DFT results

- AlTa7N8 in Fm-3m: DFT-r2SCAN flat-surface solar absorptance 18 %, visible light transmission (VLT) at 200 nm film thickness 0.00 %, plasmonic quality factor −ε1/ε2 at 555 nm 1.87, R(555 nm) 81 %, polarization-dependent reflectance difference (555 nm) 0 points